Calculated properties

According to GGA-PBEsol, Sc9AlIn2N12 [C2/m] (remark: doubtful) has a mean electron effective mass of 0.38 electron masses.
According to GGA-PBE, Ti substituting for Hf in HfZrCN [R3m] (1 in 7) has a density of states within about 0.4 eV of the Fermi level of 0.255 states/eV per atom.
According to GGA-PBEsol, the (001) surface of RuNiGe2 [P21] (14.2 Å film) has a surface energy of 2.2 J/m².
At the PBE+D3 level, neutral interstitial Ga (Ga_i) in Ga2AsBi [C222] (32-atom supercell, -1.5% in-plane biaxial strain, (110)-oriented in the ordered crystal's frame, pure-element reservoirs) (remark: doubtful: it includes the strain energy of another functional's geometry) shows a formation energy of 1.2 eV.
According to GGA-PBEsol, Ga2AlP3(11-20) [P3m1] (film 3.9 angstroms in thickness) has a computed band gap of 1.9 eV.
At the DFT-LDA level, C14 HfAl2 shows a density of states within about 0.4 eV of the Fermi level of 0.364 states/eV per atom.
According to GGA-PBE, Sr2CuNi3As4 [C222] has a formation energy of -0.6 eV per atom.
At the MACE-MPA-0 (machine-learned potential) level, substitutional O on the Ge site (O_Ge) in ordered Si0.5Ge0.5 [R-3m] (1 of 14 replaced) shows a substitution energy of -1.1 eV.
According to PET-MAD-S 1.6 (machine-learned potential), ordered Si0.75Ge0.25 [P-4m2] has a volume of 21 Å³ per atom.
At the GGA-PBEsol level, Sc2CSe [R-3m] shows a density of states within about 0.2 eV of the Fermi level of 0.091 states/eV per atom.
According to r²SCAN, a (010) film of TiSi (about 9 Å thick, with Al for the outermost Si) has a density of states within about 0.2 eV of the Fermi level of 0.717 states/eV per atom.
At the PBE+D3(BJ) level, Al substituting for Cd in CdHgBr4 [P-4m2] (under +2% of biaxial strain in the (001) plane, 1 in 4) shows a substitution energy of 0.0 eV.